First-principles data

## Si(111), with one H on each top Si atom, surface Si atom (bonded to 3 Si, and to C of the adsorbate; 0.1 Å below the adsorbate-free surface's top heavy atom) beside reacted CF2 (turned into CHF2 (with H from the slab, on Si)), coverage 0.87 per nm²
r2SCAN ΔSCF on r2SCAN+rVV10 geometries results
remark: other products may be lower
Si 2p3/2 XPS peak position on a binding-energy scale zeroed at the adsorbate-free surface's vacuum level and calibrated with one measured line: 104.24 eV
Si 2p3/2 core-level shift with respect to the substrate line: 0.25 eV
Si 2p3/2 core-level shift excluding final-state screening, relative to the same line of the substrate: 0.01 eV
screening component of the substrate-referenced silicon 2p3/2 binding-energy shift: 0.24 eV